Simulation summary

r²SCAN+rVV10 predicts that ScTaO3S (P-1) has a formation energy of -2.94 eV/atom. r²SCAN+rVV10 gives HfNb2O7 (I4mm) a formation energy of -2.91 eV/atom. DFT-r2SCAN predicts that YCoZn4 (R3m) has a formation energy of -0.18 eV/atom. r²SCAN+U gives Cu3VO3 (P-3) a formation energy of -1.25 eV/atom. DFT-PBEsol gives Ti2Co2NiCuInSn (Pmm2) a formation energy of -0.32 eV/atom. r²SCAN+rVV10 predicts that ScSbF6 (Pna2_1) has a formation energy of -3.38 eV/atom. DFT-r2SCAN predicts that Mo2C (P-31m) has a formation energy of -0.11 eV/atom. As measured, Mo2C (hexagonal, P63/mmc) has a formation enthalpy of -11 kcal/mol. r²SCAN+rVV10 predicts that Sn (Pm-3m) has a formation energy of 0.10 eV/atom. Experimentally, Sn (grey, Fd-3m) has a formation enthalpy of -2.1 kJ/mol (298 K). r²SCAN+rVV10 gives Ag3SbO3 (P-31m) a formation energy of -0.83 eV/atom. r²SCAN+rVV10 predicts that Ti9Rh7Bi8 (F-43m) has a formation energy of -0.47 eV/atom. DFT-r2SCAN gives Sr2Ge2Si (P2_1/m) a formation energy of -0.56 eV/atom. r²SCAN+rVV10 gives In2SbSe5 (P2/c) a formation energy of -0.49 eV/atom. DFT-r2SCAN predicts that Ga2IrO6 (P42/mnm) has a formation energy of -1.44 eV/atom. r²SCAN+rVV10 gives P (C2/m) a formation energy of 0.16 eV/atom. Measurements on P (red) find a formation enthalpy of -0.181 eV/atom (298 K, relative to white phosphorus). DFT-HSE06 gives Li2IrTeSe5 (P21/c) a formation energy of -0.60 eV/atom. DFT-r2SCAN gives Ti11B18C2 (R-3m) a formation energy of -1.09 eV/atom. r²SCAN+rVV10 predicts that AgAsSe (Pnma) has a formation energy of -0.06 eV/atom. r²SCAN+rVV10 predicts that chalcopyrite CdGeAs2 (I-42d) has a formation energy of -0.13 eV/atom. Measurements on it find a formation enthalpy of -64.8 kJ/mol. r²SCAN+rVV10 gives Au6AlP3 (C2) (spin-restricted) a formation energy of -0.13 eV/atom. DFT-HSE06 gives CuFeO2 (R-3) a formation energy of -1.16 eV/atom. Experiment gives CuFeO2 (hexagonal) a formation enthalpy of -513 kJ/mol (298 K). DFT-r2SCAN gives Ba7Gd6NiTe12 (R-3) a formation energy of -1.71 eV/atom. DFT-r2SCAN predicts that Ni5Mn4Al6Ge3O24 (C2/m) has a formation energy of -2.24 eV/atom. r²SCAN+rVV10 gives BiTi2O6 (P-62m) a formation energy of -2.38 eV/atom. DFT-r2SCAN gives Na2CoAlO4 (P2/c) a formation energy of -2.19 eV/atom.